- Zn(N(CH3)2)(C2H5) adsorbed on W(110): rev-vdW-DF2 (remark: some starts fell apart, so it may be short-lived) closest Zn(ads)–W(surf) contact 2.63 Å, closest N(ads)–W(surf) contact 2.13 Å, intramolecular Zn–C bond length of the adsorbed species 1.99 Å, C-C bond length of the adsorbed species 1.53 Å, intramolecular Zn–N bond length of the adsorbed species 2.11 Å, intramolecular C–N bond length of the adsorbed species 1.47 Å